Crystal & Case & Method & Zr-O distance (bond to the leaving group) [Å] \\
\hline
first intermediate of Zr-O bond rupture in Zr(OH)F2-OZr(OH)3 (cluster representation of ZrO2) by HF and H3O⁺ in water & 3 further explicit waters, etchant at 1 mol/L, its parts already together, a path on which the metal first binds the new group; at this point: with the bond whole and a new group other than water on the metal & B3LYP-D4/C-PCM & 1.955 \\